Simulation summary

At the GGA-PBEsol level, Ga substituting for Si in SnGeSi [P-3m1] (1 in 8) shows an electronic density of states near the Fermi level (within about 0.4 eV) of 0.131 states/eV per atom.